First-principles data

ordered Mg$_{0.5}$Zn$_{0.5}$S$_{0.5}$Se$_{0.5}$ [Pmm2] / GLLB-SC / theoretical bandgap energy 3.6 eV
CaMn$_{3}$PtO$_{6}$ [R-3c] / PBE+U / theoretical lowest unoccupied minus highest occupied band energy on the Brillouin-zone sampling grid (can exceed the band gap, 0 if smaller than 0.1 eV) 1.94 eV